First-principles data

[LDA (VWN)] Ti2Te3 [C2/m], (100) surface plane, 18.0 Å thick film: mean density of states in a window of roughly ±0.2 eV centred on EF = 0.892 states/eV per atom
[DFT (r2SCAN)] CrV2MoN4 [P3m1], (11-20) surface, 6.8 Å film: mean density of states in a window of roughly ±0.2 eV centred on EF = 0.647 states/eV per atom
[DFT (PBEsol)] AuY2Mg [P4/mmm]: mean density of states in a window of roughly ±0.2 eV centred on EF = 0.844 states/eV per atom, average electron speed at the Fermi level = 3.161 10⁵ m/s, G_Hill = 28.16 GPa, aggregate Young's modulus Y (VRH) = 73.01 GPa, elastic modulus C11 = 93.89 GPa, elastic modulus C12 = 59.63 GPa
[TM] Al3Ag [P4/nmm], (100) surface plane, 5.7 Å thick film: mean density of states in a window of roughly ±0.2 eV centred on EF = 0.350 states/eV per atom
[hybrid DFT (HSE06)] Mg2BaGe2 [I4/mmm]: mean density of states in a window of roughly ±0.2 eV centred on EF = 0.174 states/eV per atom
[DFT-LDA] VMoS3Se [Pm], atomically thin sheet, 2L: mean density of states in a window of roughly ±0.2 eV centred on EF = 0.595 states/eV per atom
[HSEsol] rutile ruthenium dioxide: mean density of states in a window of roughly ±0.2 eV centred on EF = 0.193 states/eV per atom
[DFT (PBEsol)] C40 tantalum disilicide, (11-20) surface plane, 3.2 Å thick film (remark: doubtful): mean density of states in a window of roughly ±0.2 eV centred on EF = 0.607 states/eV per atom